NaYMgWO6 (space group P21, monoclinic)
functional: r²SCAN
Ps: 20.4 μC/cm2
ferroelectric switching barrier (upper bound): 33.6 meV atom⁻¹
polar double-well depth (upper bound): 33.6 meV atom⁻¹
upper bound on the ideal switching field: 35.5 MV/cm
energy of the nonpolar reference structure relative to the polar phase: 33.6 meV atom⁻¹

ordered Ba0.75Sr0.25F2 (space group I4/mmm, tetragonal)
functional: r²SCAN
formation energy: -4.2 eV per atom